First-principles data

We ran LDA on GaSeF in P2_1/m (remark: doubtful) and found that its harmonic mean of the directional hole effective masses is 0.523 m_0. We ran LDA on ZrNaRb2OF5 in I4mm (remark: doubtful) and found that its harmonic mean of the directional hole effective masses is 3.582 m_0. We ran LDA on AlTl2LiCl6 in Fm-3m and found that its harmonic mean of the directional hole effective masses is 0.839 m_0. We ran r2SCAN+D3(BJ) on Al3AgP2Se2 in P-4m2 (remark: doubtful) and found that its harmonic mean of the directional hole effective masses is 0.585 m_0. When PtTl2Br2Cl4 in I4/mmm is calculated with r2SCAN, the harmonic mean of the directional hole effective masses is 1.141 m_0 and the highest Gamma-point phonon wavenumber of the calculated cell is 332.8 cm^-1. We ran TASK on Cu2ScYO2Se2 in P4mm (remark: doubtful) and found that its harmonic mean of the directional hole effective masses is 0.775 m_0. When Sr3Ga3Ge2SbO14 in P321 is calculated with SOGGA, the harmonic mean of the directional hole effective masses is 4.759 m_0. We ran r2SCAN+D3(BJ) on Bi6Ca4O13 in Amm2 and found that its harmonic mean of the directional hole effective masses is 1.225 m_0. When Ta2BaO6 in Pbam is calculated with LAK, the harmonic mean of the directional hole effective masses is 1.852 m_0. We ran PBEsol on PdCs2H6 in Fm-3m (remark: doubtful) and found that its harmonic mean of the directional hole effective masses is 1.780 m_0. When Zn3SnSe3Te in P3m1 is calculated with PBEsol, the harmonic mean of the directional hole effective masses is 0.251 m_0. We ran PBEsol+D4 on NaBrCl2 in P63/mmc and found that its harmonic mean of the directional hole effective masses is 1.995 m_0, its C11 is 15.85 GPa, its C12 is 9.47 GPa, its C13 is 16.62 GPa and its C33 is 64.44 GPa.